rhombohedral ordered Ga0.875Al0.125As0.875Sb0.125 (No. 160) / r2SCANh+SOC / computed smallest direct gap 0.393 eV
C (Fd-3m), +1.2% uniaxial strain along [111] / DFT (LDA) / static dielectric constant 5.8 [measured: unstrained C (diamond, Fd-3m): static permittivity = 5.68]